## CaPd2Ge2 (P4/nmm)
DFT-r2SCAN results
mean atomic volume: 18.8 Å3/atom